DFT results

According to HISS, neutral V(Mg) in Mg6Y2Zr (P6/mmm, No. 191) (cell size N_atoms = 27) has an average DOS within approximately ±0.4 eV of the Fermi level of 0.680 states/eV per atom.
At the hybrid DFT (HSE06) level, Te(Mg) in chalcopyrite magnesium silicon arsenide (I-42d, No. 122) (1 of 10 replaced) (remark: doubtful: a label or description may not fit the structure that was computed) shows an average distance from the dopant site to its 4 nearest neighbors of 2.872 Å.
At the HISS level, CsI2F (P4/mmm, No. 123) shows a calculated band gap Eg of 2.83 eV.
According to PET-MAD-S 1.6 (machine-learned potential), Pd4SiP (I41/amd, No. 141) (remark: without LO-TO splitting) has a highest-frequency Γ mode without LO–TO splitting of 335 cm-1.
According to GAM, a neutral S interstitial in Cu2Cr3SbS8 (R-3m) (28-atom cell, from the pure elements) (remark: doubtful: it includes the strain energy of another functional's geometry) has a ΔEf of 2.79 eV.
At the DFT (r2SCAN) level, a neutral Co vacancy (site 1 of 4) in TaNb3Co8 (P3m1) (36-atom cell, from the pure elements) shows a ΔEf of 2.16 eV.
According to DFT-LDA, a neutral Sc vacancy in Sc3O (P6322) (24-atom cell) has an average DOS within approximately ±0.4 eV of the Fermi level of 1.282 states/eV per atom.
At the DFT (r2SCAN) level, MgHg2S3 (Cmc21) shows a mean atomic volume of 24.8 Å3/atom.
At the DFT (r2SCAN) level, neutral V(As) (site 8 of 8) in ordered Ga0.375Al0.625As (Pm, No. 6) (cell size N_atoms = 32) shows an average outward movement of the atoms coordinating the defect site of -0.220 Å and a largest atomic shift in the host crystal of 0.243 Å.
According to hybrid DFT (HSE06), the (0 0 1) surface plane of Fe3Co2 (I4/mmm, No. 139) (thickness t = 21.1 Å) (remark: doubtful: it includes the strain energy of another functional's geometry) has a surface energy per unit area of 2.55 J/m^2.
At the DFT (PBEsol) level, a (110) film of Ti2VSn (about 12 Å thick (on the ordered crystal's own axes), with Si for the outermost Sn) shows a calculated band gap Eg of 0.00 eV.
According to SevenNet-l3i5 (machine-learned potential), a neutral Cu vacancy in Ba2AuCu (Pmc21) (32-atom cell, from the pure elements) has a ΔEf of -0.06 eV.
At the HSE12s level, YPdAs2 (P4/nmm, No. 129) shows a calculated band gap Eg of 0.00 eV.
At the DFT (r2SCAN) level, a film, in (110) orientation, of Ta2WCu (around 9 angstroms thick, outermost copper swapped out for platinum) shows an average DOS within approximately ±0.2 eV of the Fermi level of 0.757 states/eV per atom.
According to DFT (PBEsol), TaVPd6 (P4/mmm, No. 123) has an a of 5.496 Å and a c of 3.877 Å.
At the BLYP level, Re(Fe) (6-fold site) in Fe3O4 (iron(II,III) oxide) (I41/amd, No. 141) (1 of 12 replaced) (remark: doubtful: it includes the strain energy of another functional's geometry) shows an energy of substitution of -0.76 eV.